{"formula": "single Ru adatom on the hcp Ru (10-11) surface", "case": "in a larger cell of 144 sites, ideal cut, lowest-energy termination", "xc": "GGA-PBEsol", "remark": "not checked against measurements", "formation energy (against the bulk) [eV]": 0.98}